Calculated properties

In experiments on As2O3 (arsenolite (cubic), Fd-3m), the density is 3.851 g/cm³ (323 K). In experiments on As2O3 (phase not stated), the cohesive energy is 4.16 eV per atom (heats of formation). r2SCAN+rVV10 predicts that arsenic trioxide (As2O3) [C2, No. 5] has a density of 3.98 g/cm³, an energy above competing phases of 15 meV/atom and a cohesive energy of 4.22 eV/atom.